Calculated properties

A pair made of a substitutional Al impurity at the Mg site and a substitutional Ti impurity at the Mg site in MgO (space group Fm-3m, #225) (charge +1, spin 1, about C2v symmetry, nucleus: Ti with 6 O at 2.14 to 2.17 Å, part of the defect and with the most spin) was studied in HSE06 hybrid DFT (remark: transition-metal guests' couplings missed their lab check; the orbital term is left out, and may be large), where its ⁴⁷Ti anisotropic hyperfine coupling b (A∥ = a + 2b) equals -6.09 MHz. Within PBEsol on HSE06 geometries, a pair made of a substitutional O impurity at the N site and a substitutional Ti impurity at the Al site in wurtzite AlN (space group P63mc, #186) (charge 0, spin 1, about Cs symmetry, nucleus: Ti with 3 N at 2.06 to 2.14 Å and 1 O at 2.16 Å, part of the defect and with the most spin) (remark: transition-metal guests' couplings missed their lab check; the orbital term is left out, and may be large) is found to have a ⁴⁷Ti anisotropic hyperfine coupling b (A∥ = a + 2b) of -2.98 MHz. Within PBEsol on HSE06 geometries, a pair made of a substitutional Ti impurity at the Zr site and an O-site vacancy in m-ZrO2 (charge 0, spin 1, on the O site with 3 Zr at a mean 2.09 Å, about C1 symmetry, nucleus: Ti with 6 O at 2.04 to 2.28 Å, part of the defect and with the most spin) (remark: transition-metal guests' couplings missed their lab check; the orbital term is left out, and may be large) is found to have a ⁴⁷Ti anisotropic hyperfine coupling b (A∥ = a + 2b) of 6.57 MHz.